Computed values

SevenNet-l3i5 (machine-learned potential) predicts that TaNb3N4O4 (C2) has a transverse wave speed c_T in a polycrystalline solid of 2.707 km/s and a Debye characteristic temperature from elastic data of 382.3 K.
PET-OMAD-S+D3(BJ) (machine-learned potential) gives CdMg3SeTe3 (No. 38) a transverse wave speed c_T in a polycrystalline solid of 1.488 km/s and a Debye characteristic temperature from elastic data of 160.2 K.
PBEsol predicts that Fe2BiSbO8 (Immm) (remark: not the ground state; doubtful) has a transverse wave speed c_T in a polycrystalline solid of 3.166 km/s and a Debye characteristic temperature from elastic data of 470.8 K.
PET-OMAD-S+D3(BJ) (machine-learned potential) predicts that SnHgAgLiS3Te (No. 1) has a transverse wave speed c_T in a polycrystalline solid of 1.577 km/s and a Debye characteristic temperature from elastic data of 183.6 K.
PBEsol predicts that LaLu5IrTe2 (Amm2) has a transverse wave speed c_T in a polycrystalline solid of 1.822 km/s and a Debye characteristic temperature from elastic data of 206.1 K.
MACE-MPA-0 (machine-learned potential) predicts that Co2La2B3C (No. 1) has a transverse wave speed c_T in a polycrystalline solid of 2.954 km/s and a Debye characteristic temperature from elastic data of 405.6 K.
EAM (force field) predicts that Co10Ni5Pt (Immm) has a transverse wave speed c_T in a polycrystalline solid of 2.572 km/s and a Debye characteristic temperature from elastic data of 384.3 K.
SevenNet-l3i5 (machine-learned potential) predicts that Ni2Cu3Co3 (No. 10) has a transverse wave speed c_T in a polycrystalline solid of 2.840 km/s and a Debye characteristic temperature from elastic data of 424.6 K.
PET-OMat-S (machine-learned potential) gives CuZn11Ca2Ge4 (No. 139) a transverse wave speed c_T in a polycrystalline solid of 2.100 km/s and a Debye characteristic temperature from elastic data of 270.4 K.
PET-OMAD-S (machine-learned potential) predicts that Nb2Mo8CuPtAl4 (Cm) has a transverse wave speed c_T in a polycrystalline solid of 3.133 km/s and a Debye characteristic temperature from elastic data of 421.8 K.
SevenNet-l3i5 (machine-learned potential) predicts that Sc4La2As2S (No. 8) has a transverse wave speed c_T in a polycrystalline solid of 2.215 km/s and a Debye characteristic temperature from elastic data of 255.7 K.
PBEsol gives PtPd3Ni4 (I4/mmm) a transverse wave speed c_T in a polycrystalline solid of 2.693 km/s and a Debye characteristic temperature from elastic data of 385.2 K.